Computed values

| Formula | Symmetry | Case | Method | Result |
|---|---|---|---|---|
| tetragonal SnCd3Se4 | I4/mmm | fixed SnGe3Se4 cell | r²SCAN | mean distance to the nearest neighbour 2.836 Å; mean distance from the Cd site to its 6 nearest neighbours 2.857 Å |
| CaZrSO6 | P312 | - | MS2 | calculated smallest direct gap 2.915 eV |